Calculated properties

* rubidium molybdenum indium fluoride RbMoIn2F6 (space group Fm-3m): r2SCAN calculated density 4.375 g/cc, ⟨d_NN⟩ 2.349 Å, a-axis lattice constant 9.272 Å, mean distance between the rubidium site and the 6 closest atoms 2.590 Å
* CuRu3Al2 intermetallic (space group P-3m1): PBE calculated density 8.704 g/cc, ⟨d_NN⟩ 2.573 Å, a-axis lattice constant 4.236 Å, c-axis lattice parameter 5.166 Å, mean distance between the copper site and the 8 closest atoms 2.584 Å
* ordered GaSe0.5S0.5 (space group R3m): PBE+D3(BJ) (remark: doubtful) calculated density 4.500 g/cc, c-axis lattice parameter 23.44 Å
* YB6 (space group Pm-3m): r2SCAN calculated density 3.734 g/cc, ⟨d_NN⟩ 1.824 Å, a-axis lattice constant 4.089 Å, mean distance between the yttrium site and the 24 closest atoms 3.004 Å [experiment: density = 3.72 g/cm³ (cubic, theoretical density), a = 4.113 Å (cubic, CsCl type)]